Calculated properties

formula	system	method	remark	electron impact energy at maximum σ$_{ion}$ [eV]
gaseous InF2(OH)	name: difluoro(hydroxo)indium	binary-encounter-Bethe (BEB) theory on G0W0 levels//ωB97X-D3(BJ)	not checked against measurements	109
gaseous In(acac)	name: (acetylacetonato)indium	binary-encounter-Bethe (BEB) theory on G0W0 levels//ωB97X-D3(BJ)	not checked against measurements	78
gaseous Se(CF3)2	name: bis(trifluoromethyl)selenium	binary-encounter-Bethe (BEB) theory on G0W0 levels//ωB97X-D3(BJ)	not checked against measurements	105
gaseous AsO2F	name: fluorodioxoarsenic	binary-encounter-Bethe (BEB) theory on G0W0 levels//ωB97X-D3(BJ)	not checked against measurements	98